Simulation summary

1. ordered KCl₀.₅Br₀.₅ (R-3m): PBE0@PBE theoretical band gap E_g 6.8 eV
2. ideal β-cristobalite GeO₂: GGA-PBEsol theoretical band gap E_g 2.9 eV; vs measured: GeO2 (rutile, P42/mnm): band gap 4.6 eV
3. WSSe, two-dimensional structure, 180°-twisted bilayer, Se-on-S stacking: LDA+SOC theoretical band gap E_g 0.8 eV
4. ZrSSe, two-dimensional structure, 180°-twisted bilayer, S-on-Se stacking: HSEsol theoretical band gap E_g 1.0 eV
5. ordered Zr₀.₅Ti₀.₅SiN₂O (P1), SL with (m, n) = (1, 1): r2SCAN0 theoretical band gap E_g 5.1 eV
6. PbSnSSe (P3m1), SL with (m, n) = (1, 1): TASK theoretical band gap E_g 0.2 eV
7. LiRbSe (P4/nmm): HSE06@PBE theoretical band gap E_g 3.2 eV
8. CdF2, sheet, two layers, turned 180°, F over Cd: HSEsol theoretical band gap E_g 5.2 eV
9. SnTaSe₄ (P2/m): r²SCAN theoretical band gap E_g 0.0 eV
10. NbVTaCN₂ (Amm2), SL with (m, n) = (2, 2): GGA-PBEsol theoretical band gap E_g 0.0 eV
11. Ni₂PtPdCo₂Fe₂ (R3m), SL with (m, n) = (2, 2): r²SCAN theoretical band gap E_g 0.0 eV
12. Ge4S4Se3Te (P3m1): r2SCAN+rVV10 theoretical band gap E_g 0.0 eV